Calculated properties

Compound, Symmetry, Theory, Result
C12H15N3O4, P1, r²SCAN+rVV10, energy above the convex hull 240 meV atom⁻¹; cohesive energy per atom 4.76 eV atom⁻¹; D_calc 1.50 g/cm³
La2Ni4In5, "Fmmm, no. 69", r²SCAN, unscreened Drude plasma energy 3.31 eV; lowest bare plasma energy over all polarisations 3.10 eV; lowest plasmon frequency 12.00 eV; plasmonic figure of merit −ε′/ε″ at 633 nm 0.13; solar absorptivity of the opaque material 40 %; daylight transmittance of a 10 nm film 29 %